At the r2SCAN level, RbNaCrO<sub>4</sub>(10-11) surface in P31c (spin-restricted) shows a γ<sub>surf</sub> of 0.3 J/m².